First-principles data

compound, system, theory, remark, "electronic energy change of the reaction, ΔE [eV]", reaction free energy at 200 °C with each gas at 1 bar [eV], reaction free energy at 300 °C with each gas at 1 bar [eV], reaction free energy at 400 °C with each gas at 1 bar [eV]
reaction Ir(EtCp)(chd)(g) + 3/4 O2(g) → Ir(s) + cyclo[C(CHCH3)CHCHCHCH](g) + C6H6(g) + 3/2 H2O(g), "chd: 1,3-cyclohexadiene", rev-vdW-DF2, "this method missed its lab check, putting depositions too far uphill", -3.19, -4.69, -4.99, -5.28
reaction 26 TiSi(s) + Ti(N(CH3)2)3Cp(g) → 13 TiSi2(s) + 11 TiC(s) + 3 TiN(s) + 23/2 H2(g), -, RPBE//rev-vdW-DF2, "this method missed its lab check, putting depositions too far uphill", -3.68, -12.20, -13.40, -14.62
overall reaction W(CH3)6(g) + 6 H2O(g) → W(s) + 6 CO(g) + 15 H2(g), -, RPBE//rev-vdW-DF2, "this method missed its lab check, putting depositions too far uphill", 8.50, -2.69, -4.42, -6.17
the reaction Ni(Me-amd)2(g) + 2 N2H4(g) → Ni(s) + 8 HCN(g) + 9 H2(g), "Me-amd: N,N'-dimethylacetamidinate", rev-vdW-DF2, "this method missed its lab check, putting depositions too far uphill", 11.45, -0.26, -2.18, -4.13